## Sc2Te (Pnma), (101) surface, ending in Sc over Sc, Te, Sc, Te and Sc
r2SCAN results
tensile surface stress averaged over directions: -0.1 N/m

## Ru7B3 (No. 186), (10-11) face, terminated by B over Ru and 4 Ru
r2SCAN results
work function: 4.83 eV